Computed values

Q: What does BEEF-vdW give for orthorhombic scandium indium nitride Sc2InN3 in #71 (at p = 15 GPa) (remark: without LO-TO splitting)?
A: The ω_max(Γ) is 587 1/cm.

Q: What does PBEsol give for trigonal cadmium lead tin selenide CdPbSnSe3 in #156?
A: The mass per unit volume is 7.278 g/cc, the mean nearest-neighbour distance is 2.916 Å, the cell parameter a is 4.186 Å, the unit-cell edge length c is 10.15 Å and the average distance from the Cd site to its 6 nearest neighbors is 2.850 Å.

Task: estimate the r²SCAN+D3(BJ) result for trigonal PtTi2S4Se2 in #156 (remark: without LO-TO splitting).
Answer: ω_max(Γ) 373 1/cm

Q: What does r²SCAN give for rhombohedral Sr2RuGa intermetallic in #160 (at p = 1.5 GPa)?
A: The relative change in volume ΔV/V0 is -5.386 %.

Q: What does SCAN+rVV10 give for orthorhombic ordered ZnS0.2Te0.8 in #44 (remark: doubtful: the cell isn't fully relaxed)?
A: The calculated Eg (direct) is 1.376 eV.

Q: What does PBEsol give for NiAg3 in Pmmm?
A: The average volume per atom is 15.1 A^3/atom.

Q: What does PBEsol give for tetragonal rubidium scandium oxide RbScO2 in #122 (lattice parameters set to RbAlO2 values)?
A: The calculated electronic band gap is 4.32 eV.

Task: estimate the r²SCAN-L result for PbO2 in C2/m.
Answer: D(E) averaged from about 0.2 eV below to about 0.2 eV above EF 0.139 states/eV per atom